Within optB88-vdW, Th2S3-type titanium(III) oxide is found to have a calculated gap between the highest occupied and lowest unoccupied levels of 0.138 eV.

Mo1 N1 Ta1 in P4/nmm, No. 129 was studied in HSE06, where its mean density of states in a window of roughly ±0.4 eV centred on E_F equals 0.225 states/eV per atom.

Within r²SCAN, the (110) In3 Pd1 Sc4 surface in P4/mmm, No. 123 (7.0 Å thin film) is found to have an average nearest-neighbor distance ⟨d_NN⟩ of 2.972 Å, a slab thickness between the outermost nuclei of 4.824 Å and a smallest interatomic separation of 2.631 Å.

Within HSE06, the point defect Bi_Sn (next to 1 Ge, 2 Si and 1 Sn) in Ge1 Si2 Sn2 in P-1, No. 2 (1-in-12 replacement) is found to have a mean density of states in a window of roughly ±0.4 eV centred on E_F of 0.149 states/eV per atom.

Within PBEsol, the point defect Pt_Ge in Ge3 Ti5 in P63/mcm, No. 193 (1-in-12 replacement) is found to have a mean density of states in a window of roughly ±0.4 eV centred on E_F of 0.803 states/eV per atom.

Within r²SCAN, P substituting for O in Zr4C3O in Cmmm (1 in 4) is found to have a lattice constant a of 6.719 Å, a lattice parameter b of 9.452 Å, a unit-cell edge length c of 3.333 Å, a mean dopant-site bond length (CN = 6) of 2.479 Å and a change in cell volume per atom of 3.099 %.

A free-standing 2D crystal of Al2 S2 Se1 in C2/m, No. 12 (N = 2 layers) was studied in rVV10, where its electron affinity (EA) equals 3.8 eV.

Cd2 Mg2 Se3 Te1 in C2, No. 5 was studied in HSE06, where its bulk modulus B equals 46 GPa.

A neutral Ag vacancy (site 3 of 4) in Ag7Cu2 in C2/m (36-atom cell) was studied in optB88-vdW, where its mean density of states in a window of roughly ±0.4 eV centred on E_F equals 0.281 states/eV per atom.

Within r2SCAN+rVV10, the point defect Ru_Pt (site 1 of 3) in Al1 Pt3 in P4/mbm, No. 127 (1-in-24 replacement) is found to have a mean density of states in a window of roughly ±0.4 eV centred on E_F of 0.576 states/eV per atom.

Within r²SCAN, Al6 Ge4 Pt1 Y2 in R-3m, No. 166 is found to have a lattice constant a of 4.178 Å and a unit-cell edge length c of 51.41 Å.

the (11-20) As1 Cs1 Zn1 surface in P-6m2, No. 187 (6.3 Å thin film) was studied in HSE06, where its surface energy per unit area equals 0.3 J/m².